First-principles data

r2SCAN+D3(BJ) gives C26H16O2 (P21/c, No. 14) (+3% biaxial strain in the (010) plane, other dimensions held) a direction-averaged hole mass m_h (harmonic mean) of 2.325 m0.